When AgCrTaO4 (P4322) is calculated with DFT (r2SCAN), the net magnetization is 0.00 μ_B/atom.

When Hf3Zr2O10 (I4/mmm, No. 139) ((001) plane strained biaxially by +3%, remaining dimensions unchanged) is calculated with DFT-PBEsol, the strain energy is 37.31 meV/atom and the average in-plane normal stress (+ tensile, − compressive) is 18.01 GPa.